{"formula": "MgCdGa4O8", "sg": "F-43m", "case": "+1% biaxial strain in the (001) plane", "xc": "HSE06@PBE", "calculated direct band gap [eV]": 3.538}
{"formula": "Hf2ZrS6", "case": "sheet, +1% biaxial strain in its plane", "xc": "HSE06@PBE", "calculated VBM–CBM gap [eV]": 2.22}
{"formula": "HfSSe", "sg": "P3m1, no. 156", "case": "[0001], [1-100] shear strain component = +1.5%", "xc": "rev-vdW-DF2", "remark": "without LO-TO splitting", "highest-frequency Γ mode without LO–TO splitting [cm-1]": 298}
{"formula": "GeBi2Sb2Te7", "sg": "P-3m1", "case": "-3.6% biaxial strain in the (0001) plane, other dimensions held", "xc": "rev-vdW-DF2", "calculated VBM–CBM gap [eV]": 0.00}
{"formula": "copper aluminum oxide", "sg": "P3m1, no. 156", "xc": "MACE-MPA-0 (machine-learned potential)", "VRH shear modulus G [GPa]": 35.99, "aggregate Young's modulus Y (VRH) [GPa]": 95.57, "elastic stiffness constant C11 [GPa]": 192.4, "elastic stiffness constant C12 [GPa]": 94.47, "elastic stiffness constant C13 [GPa]": 53.66, "elastic stiffness constant C33 [GPa]": 103.9}
{"formula": "germanium nitride", "sg": "P31c, no. 159", "xc": "PET-OMat-S+D3(BJ) (machine-learned potential)", "average volume per atom [A^3/atom]": 12.5}
{"formula": "Al2MnTe4", "sg": "Fmm2, no. 42", "case": "-0.8% biaxial strain parallel to (001)", "xc": "PBE", "maximum spin magnetic moment on a single atom [Bohr magnetons]": 4.584}
{"formula": "Ti3GeO8", "sg": "Pm", "case": "-1% uniaxial strain along [010]", "xc": "PET-OMAD-S (machine-learned potential)", "average volume per atom [A^3/atom]": 16.0}
{"formula": "disilicon dinitride oxide", "sg": "Cmc21, no. 36", "case": "-1.2% uniaxial strain parallel to [010]", "xc": "PBE", "remark": "without LO-TO splitting", "highest-frequency Γ mode without LO–TO splitting [cm-1]": 1038}
{"formula": "ScGe2SbS5", "sg": "P3m1, no. 156", "xc": "LDA", "hole effective mass mh* harmonically averaged over directions [m_e]": 1.353}
{"formula": "ZrHfPb2O6", "sg": "P4/mmm, no. 123", "xc": "MACE-MPA-0 (machine-learned potential)", "average volume per atom [A^3/atom]": 14.6}
{"formula": "Pb2TeSe5", "sg": "C2/c, no. 15", "xc": "MACE-MPA-0 (machine-learned potential)", "average volume per atom [A^3/atom]": 30.2}